Calculated properties

## Hf<sub>2</sub>CN(10-10) slab [No. 164], slab thickness = 8.2 Å
PBEsol results
DOS within ~0.2 eV of E<sub>F</sub>: 0.601 states/eV per atom

## hafnium titanium carbide HfTiC<sub>2</sub> [No. 166]
PBEsol results
DOS within ~0.2 eV of E<sub>F</sub>: 0.149 states/eV per atom

## SnSi2C3 [I-4m2], neutral Sn-on-Si antisite, 30-atom cell
r2SCAN results
computed maximum gap around the Fermi energy: 1.545 eV
computed gap between the highest occupied and lowest unoccupied levels: 1.545 eV

## A15 Ti<sub>3</sub>Ir, neutral Ir<sub>Ti</sub>, 32-atom supercell
r2SCAN results
average nearest-neighbor outward relaxation at the defect site: -0.022 Å
largest displacement of a host atom: 0.045 Å

## NiFe [R-3m], (10-10) surface, 5.0 Å film
PBEsol results
surface energy per unit area: 2.7 J/m^2

## InGaPAs [Cm], (010) surface, 10.3 Å film
HSE06@PBE results
IP: 5.5 eV

## ZrSn3O8 [Immm], neutral O vacancy (site 3 of 3), 24-atom cell, from the pure elements
PBEsol results
E<sub>form</sub>: 4.3 eV

## WMoO6 [P4mm], V substituting for W, 1 in 4
r2SCAN results
remark: doubtful: the cell's symmetry or starting geometry may have kept it from a lower structure
total spin magnetic moment of the cell: 0.111 μ_B
largest local magnetic moment (spin contribution): 0.014 μ_B

## zirconium(IV) silicate (ZrSiO<sub>4</sub>) [No. 141], Cl<sub>O</sub>, 1 out of 24
LDA results
computed maximum gap around the Fermi energy: 4.211 eV
computed gap between the highest occupied and lowest unoccupied levels: 0.000 eV
observed: undoped ZrSiO4 (body-centred tetragonal, I41/amd): band gap = 6.5 eV (approximate experimental value)

## GaAlN2, (11-20) film, about 8 Å thick
HSE06@PBE results
CBM depth below vacuum: 3.2 eV

## TiGeO<sub>4</sub> [No. 88]
r2SCAN results
computed direct gap E<sub>g</sub>,dir: 3.039 eV

## Al<sub>4</sub>AsSb<sub>2</sub>P [No. 6], neutral As<sub>P</sub>, 32-atom supercell
HSE06@PBE results
computed maximum gap around the Fermi energy: 1.143 eV
computed gap between the highest occupied and lowest unoccupied levels: 1.143 eV

## Hf3S4Se2, neutral S-on-Se antisite (site 1 of 2) in a sheet, 27-atom cell
HSE06 results
computed maximum gap around the Fermi energy: 1.834 eV
computed gap between the highest occupied and lowest unoccupied levels: 1.834 eV

## Co-Pt-Cu compound Co<sub>2</sub>PtCu [No. 47]
EAM (force field) results
mean atomic volume: 12 A^3/atom

## YPb3 [Pm-3m], (111) surface, 11.3 Å film
PBE results
average distance from each atom to its closest neighbor: 3.272 Å
z<sub>max</sub> − z<sub>min</sub> of the slab's atomic positions: 8.651 Å
closest atom–atom distance: 3.199 Å

## epsilon-gallium monotelluride, Br<sub>Te</sub> (site 1 of 2), 1 out of 16
SevenNet-l3i5+D3(BJ) (machine-learned potential) results
energy of substitution: -0.3 eV